At the r2SCAN with HSE06 band edges level, an Al_Ge center in Zn2GeSiN4 (space group I-4, #82) (chemical potentials set by the host's decomposition products) shows a formation energy with Fermi level in mid gap of 0.89 eV.